First-principles data

When intermetallic Y₂Ni₄IrGa₃ in P4̄m2 is calculated with r²SCAN, the V_zz(Ir) is -10.6 ×10²¹ V/m², the η of the EFG at Ir is 0.00, the abs(C_Q) for Ir is 209 MHz and the max. NQR freq. (Ir) is 105 MHz.
We ran r2SCAN+rVV10 on mercury aluminum selenide (HgAl₂Se₃) in C2/m and found that its V_zz(Hg) is 7.37 ×10²¹ V/m², its η of the EFG at Hg is 0.85, its abs(C_Q) for Hg is 68.9 MHz and its max. NQR freq. (Hg) is 38.4 MHz.
When intermetallic La₂Pt₃AuAl₄ in P4̄m2 is calculated with r²SCAN, the V_zz(Au) is 1.93 ×10²¹ V/m² and the η of the EFG at Au is 0.00.
When intermetallic MnAuGa in Immm is calculated with r²SCAN, the V_zz(Au) is 22.8 ×10²¹ V/m² and the η of the EFG at Au is 0.37.